Computed values

a-Si:H (10% H, H12Si108 cell), reaction Si-H + H2S → Si-SH + H2 of one molecule with one Si-H bond, reacting bond 1.49 Å long, chosen for a low transition-state energy, attacked atom Si bonded to 1 H and 3 Si, leaving atom H bonded to 1 Si by r²SCAN+rVV10 (remark: a learned potential made the glass; other bonds change too; some cells of the glass have a lower form) -> ZPE of the transition state minus that of the free gas and the empty glass -0.04 eV
β-Si3N4(0001) with 6.0 F and 6.0 NH per nm², etch step (*N)2(*NH)SiF + Cl(g) → (*N)2SiClF + *NH• (Cl• breaking the Si-N back bond (to *NH), from the Si side), 1.50 nm² cell by r²SCAN+rVV10 (remark: the saddle covers only a later part of the step; the saddle may be that of another motion; without the halogen atom's spin-orbit coupling) -> change in zero-point energy from the separated reactants to the transition state -0.05 eV